First-principles data

Crystal	Symmetry	Method	Permittivity at 633 nm (ε1)	Permittivity at 633 nm (ε2)
tetragonal palladium platinum antimonide PdPt6Sb	P4/mmm, #123	r2SCAN meta-GGA	-9.9	29
monoclinic yttrium copper telluride Y6CuTe5	C2/m, #12	r2SCAN+rVV10	3.2	5.8
tetragonal ordered ScRh2Ga0.5Al0.5	P4/mmm, #123	r2SCAN meta-GGA	-4.0	19
orthorhombic intermetallic Sr3ZnAl	Cmcm, #63	r2SCAN+rVV10	-7.4	9.4